Within r2SCAN, KY3In2Se6 in C2/m is found to have a shear modulus of 25 GPa and a Young's modulus of 61 GPa.